MgZn7O8 [P3m1], holes by HSE06 + SOC -> Seebeck coefficient at 600 K (doping 1e+18 per cm³) 748 μV/K, Seebeck coefficient at 600 K (doping 1e+19 per cm³) 550 μV/K, Seebeck coefficient at 600 K (doping 1e+20 per cm³) 354 μV/K, Seebeck coefficient at 600 K (doping 1e+21 per cm³) 174 μV/K